First-principles data

DFT-LDA predicts that an atomically thin sheet of PdSnSe₃ in No. 11 (2 layers) (remark: doubtful: the k-mesh, or the interpolation on it, may be too coarse) has a density of states within about 0.2 eV of the Fermi level of 0.377 states/eV per atom. DFT (PBEsol) predicts that an iridium-for-silicon substitution (Ir_Si) in CdI2-type silicon(IV) sulfide in No. 164 (1 in 9) (remark: doubtful) has a net spin moment of the cell of 0.000 μB and a largest spin moment on one atom of 0.000 μB. DFT (PBEsol) gives Li₃Al₂GaO₆ in No. 12 a mean distance from Al to its 6 nearest neighbours of 1.924 Å and a mean distance from Ga to its 6 nearest neighbours of 1.989 Å. HISS predicts that a fluorine-for-oxygen substitution (F_O) (next to 2 Ge and 1 Pd) in a sheet of Pd₂GeO₆ (1 in 30) has an ionization energy of 9.1 eV. DFT (PBEsol) gives a (010)-oriented surface of La₃Bi₇ in No. 65 (13.1 Å film) a surface energy of 0.6 J/m2. HSE06 hybrid DFT predicts that the (100) surface of Tl2MnSnTe4 in I-42m (12.6 Å film) (remark: not the ground state) has a mean distance to the nearest neighbour of 2.960 Å, a distance between the film's outermost nuclei of 11.61 Å and a shortest distance between two atoms of 2.740 Å. DFT-LDA gives an atomically thin sheet of Ca₂PbBr₆ in No. 12 (2 layers) an electron affinity of 4.0 eV. r2SCAN+rVV10 gives the (10-11) surface of CoAs2O6 in P-31m (6.1 Å film) (remark: not the ground state) an electron affinity of 5.1 eV. rVV10 gives an atomically thin sheet of NbFe₂Te₃ in No. 11 (2 layers) a mean distance to the nearest neighbour of 2.626 Å, a height between the outermost atoms of 11.25 Å and a mean spacing of the layers of 7.174 Å. BEEF-vdW gives the (110) surface of Ta8Ru in I4/mmm (20.7 Å film) a density of states within about 0.2 eV of the Fermi level of 0.998 states/eV per atom. optB88-vdW gives ordered Pd₃Al₀.₅In₀.₅ in No. 225 a formation energy of -0.5 eV/atom. r2SCAN meta-GGA predicts that Mg₂ZrTiO₆ in No. 146 has a lattice constant a of 5.175 Å, a lattice constant c of 27.99 Å, a density of 4.354 g/cm³, a mean distance to the nearest neighbour of 1.968 Å and a mean distance from Zr to its 6 nearest neighbours of 2.109 Å. HSE06 hybrid DFT gives the neutral tin vacancy (V_Sn) in Ti₂Ir₂Sn in No. 127 (30-atom cell) a density of states within about 0.4 eV of the Fermi level of 0.370 states/eV per atom. HSE06 hybrid DFT predicts that a (010)-oriented surface of ordered PbSe₀.₆Te₀.₄ in No. 71 (6.3 Å film) has a calculated smallest direct gap of 1.441 eV. DFT (PBEsol) gives a (100)-oriented surface of LaPd₅Al₂ in No. 139 (10.4 Å film) a surface energy of 1.5 J/m2. r2SCAN meta-GGA gives a (010)-oriented surface of CrFe₂Rh₃ in No. 65 (16.8 Å film) (remark: doubtful) a work function of 4.6 eV. MACE-MPA-0 (machine-learned potential) predicts that a (110)-oriented surface of YIrGe in No. 62 (5.4 Å film) has a surface energy of 1.5 J/m2. r2SCAN meta-GGA gives Ti₁₂CuNi₃ in No. 139 a density of states within about 0.4 eV of the Fermi level of 1.130 states/eV per atom and an energy of mixing from Ti3Cu and Ti3Ni in the P4/mmm structure of 8.395 meV/atom. r2SCAN meta-GGA gives TaNbMo₂C₄ in No. 8 a calculated band gap of 0.0 eV. r2SCAN meta-GGA gives an iodine-for-sulfur substitution (I_S) (site 1 of 2) in Sc₈P₃S₄O in No. 166 (1 in 8) a density of states within about 0.4 eV of the Fermi level of 0.426 states/eV per atom. r2SCAN+SOC predicts that the neutral nitrogen vacancy (V_N) (next to 2 Hf, 1 Ti and 3 Zr) in HfZr₄TiN₆ in No. 6 (24-atom cell) has a density of states within about 0.4 eV of the Fermi level of 0.354 states/eV per atom. DFT (PBEsol) gives a magnesium-for-scandium substitution (Mg_Sc) in ScIr₃B₂ in No. 191 (25% Mg) (remark: doubtful: the cells may differ in a second way, such as a distortion that only some of them made, so their differences needn't come from the stated change) a density of states within about 0.4 eV of the Fermi level of 0.329 states/eV per atom. r2SCAN+rVV10 predicts that neutral antisite bismuth on the indium sublattice (Bi_In) (site 1 of 3) in BiIn₃Sb₂Te₉ in No. 1 (30-atom cell, from the pure elements) (remark: doubtful: it includes the strain energy of another functional's geometry) has a formation energy of 0.4 eV. r2SCAN+D3(BJ)+SOC predicts that a (110)-oriented surface of MoRh₂Al in No. 123 (6.0 Å film) has a surface energy of 3.1 J/m2. rVV10 predicts that As substituting for Nb (site 1 of 2) in NbSe2 in P63/mmc (1 in 12) has a substitution energy of 3.0 eV. r2SCAN+rVV10 gives Zn substituting for In in In4PAs2Sb in I-42m (1 in 16) (remark: doubtful: it includes the strain energy of another functional's geometry) a substitution energy of 0.7 eV. DFT (PBEsol) gives a (100)-oriented surface of Ag₂InBS₄ in No. 82 (8.3 Å film) a calculated band gap of 1.1 eV. HSE06 hybrid DFT gives a (001)-oriented surface of YNi₄Sb₂ in No. 136 (10.0 Å film) a calculated band gap of 0.0 eV. r2SCAN meta-GGA gives a cobalt-for-vanadium substitution (Co_V) in Nb₄VC₂N₃ in No. 156 (1 in 4) a substitution energy of 2.3 eV. DFT (PBEsol) predicts that SrAs2Se3S in P1 has a shear modulus (Hill average) of 7.17 GPa, a Young's modulus (Hill average) of 19.37 GPa, a highest zone-centre vibration of the computed cell of 364.4 cm⁻¹, an energy of mixing from SrAs2S4 and SrAs2Se4 in the P1 structure of -11.08 meV/atom, a Poisson's ratio (Hill average) of 0.351 and a longitudinal speed of sound in a polycrystal of 2.662 km/s. vdW-DF-C09 predicts that the neutral scandium vacancy (V_Sc) in MgScNb₂N₄ in No. 10 (32-atom cell, from the pure elements) (remark: doubtful: it includes the strain energy of another functional's geometry) has a formation energy of 5.0 eV. optPBE-vdW predicts that SrMgPt₂Sn in No. 119 has a density of states within about 0.4 eV of the Fermi level of 0.476 states/eV per atom.